According to PBEsol on HSE06 geometries, Cl on O's site next to a vacancy of O in monoclinic ZrO2 (P21/c) (charge -2, spin 1/2, on the O site with 4 Zr at a mean 2.21 Å and the O site with 3 Zr at a mean 2.09 Å, about C1 symmetry, nucleus: Zr with 5 O at 2.13 to 2.45 Å and 1 Cl at 2.41 Å, 3.19 Å from the atom with the most spin) (remark: hardly checked against measurements for such a metal; much of the isotropic part may be the PAW potential's error; the isotropic part is numerically unsure by about 3 MHz; the orbital term is left out, and may be large; the isotropic part lacks core polarization) has an isotropic ⁹¹Zr HFCC of -7.00 MHz.